Simulation summary

We ran r2SCAN meta-GGA on the neutral Te vacancy (V_{Te}) (site 1 of 2) in Zn₆Te₅Se (P31m, #157) (calculated in a cell of 36 atoms) and found that its average nearest-neighbor outward relaxation at the defect site is -0.337 Å and its maximum host-atom displacement is 0.760 Å.

When a neutral native S interstitial (Sᵢ) in tungstenite (WS₂) (P6₃/mmc, #194) (calculated in a cell of 24 atoms) is calculated with rev-vdW-DF2, the maximum host-atom displacement is 0.984 Å.

We ran DFT-LDA on the (112̄0) surface of ordered MgS₀.₅Te₀.₅ (P3m1, #156) (thickness t = 6.4 Å) and found that its ionisation energy is 5.7 eV.

When ordered PtGe₀.₅Si₀.₅ (Pmc2₁, #26) is calculated with DFT (PBE), the DOS near E_F (about ±0.4 eV) is 0.260 states/eV per atom.

When Mn₂RuGe (F4̄3m, #216) is calculated with DFT (PBEsol) (remark: doubtful), the V/N is 12 Å³/atom.

When the (100) surface of ordered Zr₀.₅Ti₀.₅O₂ (I4̄m2, #119) (thickness t = 7.8 Å) is calculated with DFT (PBE), the avg. NN distance r_NN is 1.915 Å, the z_max − z_min of the slab's atomic positions is 6.641 Å and the minimum interatomic distance is 1.772 Å.

When the (112̄0) surface of Rb₂PdC₂ (P3̄m1, #164) (thickness t = 8.0 Å) is calculated with HSE06@PBE, the ionisation energy is 3.6 eV.

We ran DFT-LDA on the (11-20) surface of w-BN (P63mc) (5.1 Å film) and found that its ionisation energy is 6.8 eV.

When CuTeBr (Fddd, #70) is calculated with PBE+D3(BJ), the hole conductivity effective mass (directional harmonic mean) is 1.285 m₀.

We ran HSE06@PBE on the (010) surface of Ge2STe (Cm) (8.1 Å film) and found that its calculated E_gap is 1.5 eV.

When a neutral native Zn interstitial (Znᵢ) in ZnSiAsSb (R3m, #160) (calculated in a cell of 28 atoms) is calculated with DFT (PBEsol), the maximum host-atom displacement is 0.113 Å.

When Al substituting for Si (Al_{Si}) (next to 2 Co and 2 Ni) in Co₃Ni₂Si₁₀ (C2/m, #12) (Al doping level: 10%) is calculated with DFT (PBE), the DOS near E_F (about ±0.4 eV) is 0.289 states/eV per atom.